First-principles data

Task: estimate the rev-vdW-DF2 result for the manganese niobium boride Mn2NbB4 [Immm].
Answer: calculated VBM–CBM gap 0.00 eV

Q: What does DFT (r2SCAN) give for Nb6GaCo [Pm-3]?
A: The density is 8.541 g/cc, the average nearest-neighbor distance is 2.581 Å, the cell parameter a is 5.109 Å and the avg. NN distance at the Ga site (12 neighbors) is 2.871 Å.

Task: estimate the rVV10 result for C10H4Br2N4S4 [P2_1/c] (pressurized to 2 GPa).
Answer: calculated VBM–CBM gap 1.17 eV

Task: estimate the AM05 result for the scandium tantalum iron germanide ScTaFeGe2 [C2/m].
Answer: calculated VBM–CBM gap 0.00 eV

Task: estimate the DFT (r2SCAN) result for Pt7Ni3 [C2/m] (spins ferromagnetic).
Answer: volume 14.1 Å³/atom

Task: estimate the DFT (LDA) result for the indium gallium antimonide InGaSb2 [P4/mmm] (+3% [110] uniaxial strain).
Answer: volume 25.7 Å³/atom

Task: estimate the DFT (PBEsol) result for CaAl2Te4 [P-42m].
Answer: volume 35.9 Å³/atom

Q: What does DFT (PBEsol) give for the lanthanum scandium indium nitride La3Sc2In2N7 [I4/mmm] (in the unit cell of Y3Sc2In2N7)?
A: The N(E) within ~0.4 eV of EF is 0.088 states/eV per atom.

Q: What does PET-OMAD-S (machine-learned potential) give for HfZrGe2As2 [P4mm]?
A: The bulk elastic modulus is 115 GPa.

Q: What does DFT (PBEsol) give for the barium indium gallium oxide Ba2InGaO5 [Cm] ((001)-plane biaxial strain: +1%)?
A: The E_strained − E_unstrained is 1.359 meV per atom and the mean biaxial stress (tension positive) is 1.499 GPa.

Task: estimate the DFT (PBEsol) result for the molybdenum tin germanide Mo6SnGe [P4/mmm].
Answer: formation enthalpy 0.16 eV atom⁻¹

Task: estimate the DFT (PBEsol) result for Sr2AgPd3Al4 intermetallic [P-4m2].
Answer: formation enthalpy -0.61 eV atom⁻¹

Task: estimate the SCAN result for Sc2S2Se [R-3m] (remark: doubtful: it includes the strain energy of another functional's geometry).
Answer: formation enthalpy -2.05 eV atom⁻¹

Task: estimate the MACE-MPA-0 (machine-learned potential) result for the calcium lutetium cobalt phosphide Ca2LuCo7P3 [I-4m2].
Answer: arithmetic mean of the Voigt and Reuss shear moduli 48.45 GPa, Hill Young's modulus EH 129.6 GPa, c11 193.4 GPa, c12 91.60 GPa, c13 109.8 GPa and c33 184.3 GPa

Q: What does MACE-MPA-0 (machine-learned potential) give for the niobium vanadium nitride Nb2VN3 [Cm] (-1.2% [100] uniaxial strain)?
A: The volume is 10.1 Å³/atom.

Q: What does rev-vdW-DF2 give for the manganese iridium oxide MnIr3O8 [R-3m] (+1% [11-20] uniaxial strain)?
A: The cell parameter a is 6.171 Å, the unit-cell edge length c is 12.72 Å, the density is 8.959 g/cc, the average nearest-neighbor distance is 1.980 Å, the shortest Ir–neighbor distance in the first coordination shell is 2.005 Å and the largest Ir–ligand distance in the first coordination shell is 2.031 Å.

Task: estimate the DFT (PBEsol) result for the tin silicide SnSi4 [I-4m2] ((001)-plane biaxial strain: -1%) (remark: doubtful: the gap is so narrow that the bands may be crossed or inverted).
Answer: calculated smallest direct gap 0.129 eV

Task: estimate the DFT (r2SCAN) result for Sr3Rh7Cu2 intermetallic [R-3m].
Answer: formation enthalpy -0.20 eV atom⁻¹

Q: What does PET-MAD-S 1.6 (machine-learned potential) give for Hf8Pt [I4/mmm]?
A: The formation enthalpy is -0.16 eV atom⁻¹.

Q: What does BEEF-vdW give for CaZnTi4O8 [Amm2] (remark: doubtful: it includes the strain energy of another functional's geometry)?
A: The formation enthalpy is -2.70 eV atom⁻¹.

Q: What does DFT (PBEsol) give for CaNi2As2 [P4/nmm] (-1.5% biaxial strain in the (001) plane)?
A: The volume is 15.7 Å³/atom.

Q: What does hybrid DFT (HSE06) give for cubic double perovskite Ba2MgWO6?
A: The calculated VBM–CBM gap is 4.37 eV.

Task: estimate the DFT (LDA) result for fluorite-type SiO2.
Answer: formation enthalpy -2.05 eV atom⁻¹
In experiments on SiO2 (phase not stated), the formation enthalpy is -910 kJ/mol (298 K).

Task: estimate the DFT (r2SCAN) result for the barium lead arsenide BaPbAs [P2_1/m].
Answer: volume 34.1 Å³/atom